First-principles data

H3O⁺-assisted hydrolysis of Hf(OH)2F–OHf(OH)3 (a cluster mimicking HfO2) at the Hf–O bond in water, 3 further explicit waters, etchant at 1 mol/L, hydrolysis | r2SCAN-D4/SMD//B3LYP-D4 (remark: this method missed its lab check; the metal has fewer neighbors than in many solids, so may react far more easily than its film; the metal may hold too few waters; ωB97M-V's barriers on metals are below measured ones; forms with a further bridge, which can be much lower, were left out) | Δ‡G at 25 °C (greatest increase from the reactants or any preceding local minimum) 58.7 kJ/mol | log10 of the Eyring rate constant per bond (s⁻¹) at 25 °C and 1 M etchant 2.5
H2PO4⁻-induced splitting of Si(OSiH3)F2-OSiH3 (SiO2 model cluster) at its Si–O bond under aqueous conditions, 3 further explicit waters, etchant at 1 mol/L, associative path | ωB97M-V/C-PCM//B3LYP-D4 (remark: this method missed its lab check) | Δ‡G at 25 °C (greatest increase from the reactants or any preceding local minimum) 41.6 kJ/mol | log10 of the Eyring rate constant per bond (s⁻¹) at 25 °C and 1 M etchant 5.5
hydrolysis of the Si–Br bond in SiH(SiH3)2–Br (a cluster model of halogen-etched silicon) in aqueous solution, 3 further explicit waters, in pure water, an alternative to the lowest path found, direct path with no adduct | ωB97M-V/SMD//B3LYP-D4 (remark: this method missed its lab check; rough, as a constrained structure stands in for a saddle) | Δ‡G at 25 °C (greatest increase from the reactants or any preceding local minimum) 23.1 kJ/mol
OH⁻-induced splitting of Si(OH)F2-OSiH3 (SiO2 model cluster) at its Si–O bond under aqueous conditions, 3 further explicit waters, etchant at 1 mol/L, an alternative to the lowest path found, associative path | LC-ωPBE-D3(BJ)/SMD//B3LYP-D4 (remark: this method missed its lab check) | Δ‡G at 25 °C (greatest increase from the reactants or any preceding local minimum) 63.4 kJ/mol
Al–O bond cleavage by F⁻ in the aluminum silicate cluster model Al(OH)2(H2O)-OSi(OH)3 in aqueous solution, 3 further explicit waters, etchant at 1 mol/L, a path on which the metal first binds the new group | PBE0-D3(BJ)/SMD//B3LYP-D4 (remark: this method missed its lab check; the metal has fewer neighbors than in many solids, so may react far more easily than its film; the metal may hold too few waters; ωB97M-V's barriers on metals are below measured ones; forms with a further bridge, which can be much lower, were left out) | Δ‡G at 25 °C (greatest increase from the reactants or any preceding local minimum) 65.2 kJ/mol | log10 of the Eyring rate constant per bond (s⁻¹) at 25 °C and 1 M etchant 1.4
reaction in which peracetic acid oxidizes the Si–Ge bond of the SiGe model cluster SiH2(GeH3)–GeH3 in water, 3 further explicit waters, etchant at 1 mol/L, one-step oxidation | LC-ωPBE-D3(BJ)/SMD//B3LYP-D4 (remark: this method missed its lab check; ωB97M-V's barriers for Ge and SiGe are far above those from measured etch rates) | Δ‡G at 25 °C (greatest increase from the reactants or any preceding local minimum) 136.7 kJ/mol | log10 of the Eyring rate constant per bond (s⁻¹) at 25 °C and 1 M etchant -11.2
the aqueous cleavage of the Si-O bond of SiF3-OSi(OH)3 (a cluster model of SiO2) by acid hydrolysis with H3O⁺, 3 further explicit waters, etchant at 1 mol/L, an alternative to the lowest path found, associative path | DLPNO-CCSD(T)/CBS//B3LYP-D4 plus ωB97M-V/SMD solvation (remark: this method missed its lab check; probably too high, as the hydronium must stay beside the bond) | Δ‡G at 25 °C (greatest increase from the reactants or any preceding local minimum) 83.0 kJ/mol
the aqueous cleavage of the Ge-O bond of Ge(OH)3-OSiH3 (a cluster model of SiGe's oxide) by F⁻, 3 further explicit waters, etchant at 1 mol/L, associative path | PBE0-D3(BJ)/SMD//B3LYP-D4 (remark: this method missed its lab check) | Δ‡G at 25 °C (greatest increase from the reactants or any preceding local minimum) 52.3 kJ/mol | log10 of the Eyring rate constant per bond (s⁻¹) at 25 °C and 1 M etchant 3.6